Computed values

HSE06 ΔSCF on r2SCAN+rVV10 geometries run on fluorinated monoclinic HfO2(-111) surface (18.3 F/nm²), surface Hf atom (bonded to 3 O and 5 F, and to N of the adsorbate; 1.6 Å below the adsorbate-free surface's top heavy atom) beside intact adsorbed Zr(NMe2)4, coverage 0.76 × 10¹⁴ cm⁻² (remark: its lab check passed, but had no case like this; the surface is metastable, as it has a lower form; a bond of the surface opens; less sure, as electrons probably drifted into a level that the hole pulls down; less sure for a transition metal in a compound) finished: Hf 4f7/2 chemical shift referenced to the substrate's own Hf 4f7/2 line = 1.24 eV
HSE06 ΔSCF on r2SCAN+rVV10 geometries run on clean MgO(100) slab, N atom (bonded to C and W, and to Mg of the surface) of intact adsorbed W(NtBu)2(NMe2)2, coverage 0.57 × 10¹⁴ cm⁻² (remark: its lab check passed, but had no case like this) finished: N 1s binding energy (referenced to the vacuum level of the adsorbate-free surface, calibrated to one measured line) = 402.02 eV
PBEsol on rescaled r2SCAN geometries (VASP) run on Si (Fd-3m, cubic), substitutional N on the Si site at the (111) extrinsic stacking fault, charge 0, carrier retained (heavily doped case), bulk site taken as zero (remark: not checked against measurements) finished: site energy ΔE in a cubic (ABC) stacking environment, 1.2 Å from the central plane of the planar defect = -0.052 eV, site energy ΔE in a hexagonal (ABA) stacking environment, 2.0 Å from the central plane of the planar defect = -0.001 eV, site energy ΔE in a cubic (ABC) stacking environment, 5.1 Å from the central plane of the planar defect = -0.064 eV
DFT-PBEsol run on a CuInP2S6-type monolayer of CuInP2Se6, at +1% biaxial strain, uniform polarization reversal at fixed lattice (remark: not checked against measurements) finished: polarisation switching barrier = 83.18 meV per 10-atom cell
B3LYP-D4/C-PCM run on the second transition state in the aqueous oxidation of the Si-Si bond of Si(SiH3)F2-SiH3 (a cluster model of silicon) by H2O2, 6 further explicit waters, etchant at 1 mol/L, multistep oxidation; at this point: Si-O forms, Si-Si breaks, O-O breaks and 2 H transfers finished: silicon–silicon separation along the bond to the leaving group = 2.480 Å, magnitude of the imaginary wavenumber = 435 cm-1
DFT-r2SCAN run on amorphous phase of In-Ga-Zn-O with 2:3:1 cation stoichiometry, O atom (neighbours Ga at 1.82 Å (which has 4 O), In at 2.10 Å (6 O), In at 2.17 Å (3 O); 2.78 Å from the defect) at an O vacancy with one H 3.0 Å away (charge 0; as H on metal; the missing O was bonded to 2 Ga and 1 Zn; the metals nearest to the vacant site are Zn at 2.1 Å, In at 2.1 Å, In at 2.5 Å, Ga at 3.2 Å and Ga at 3.6 Å) (remark: a learned potential made the glass; this form is never the stable one in HSE06) finished: integrated s spin density within the atom's PAW sphere = 0.007 electrons, p-orbital spin population in the atom's PAW sphere = 0.050 electrons
harmonic transition-state theory on rev-vdW-DF2 run on reaction Ir(acac)(CO)2* + H* → Ir(CO)2* + Hacac* on Ir(100), Hacac: acetylacetone (enol), acac: acetylacetonate (remark: this method missed its lab check on barriers; the saddle is only one stage's, and another may be higher; DFT didn't follow the whole path) finished: log10 of the forward rate constant in site⁻¹ s⁻¹ at 200 °C and unit coverages = 4.1, log10 of the forward rate constant in site⁻¹ s⁻¹ at 300 °C and unit coverages = 5.7, log10 of the forward rate constant in site⁻¹ s⁻¹ at 400 °C and unit coverages = 6.9, log10 of the reverse reaction rate per site in s⁻¹ at unit coverages and 300 °C = 2.9
LAK on r2SCAN geometries run on Ga2O3 in the amorphous phase, Ga atom (bonded to 5 O; to 4 O without the defect; 2.43 Å from the defect) at interstitial H (charge -1; as a hydroxyl; nearest metals Ga at 2.4 Å, Ga at 2.4 Å, Ga at 2.6 Å, Ga at 2.6 Å and Ga at 2.6 Å) (remark: such values missed their lab check; a learned potential made the glass; metals trap two of the electrons; includes a lasting rearrangement of the glass) finished: C_Q(⁷¹Ga) = 3.9 MHz